DFT results

DFT-LDA predicts that GeSi2O6 [No. 5] ((100)-plane biaxial strain: +1.5%, cell clamped out of plane) has a CBM effective mass of 0.56 m_e.
PBE+D3 predicts that HgZn5S4Se2 [No. 8] ((001)-plane biaxial strain: +1.5%, cell clamped out of plane) has a CBM effective mass of 0.13 m_e.
DFT (PBE) gives HfZrC2O8 [No. 119] (pressure: 3 GPa) a CBM effective mass of 1.66 m_e.
DFT (PBEsol) gives SiGe [Imm2] (-0.8% uniaxial strain along [100]) a CBM effective mass of 0.25 m_e.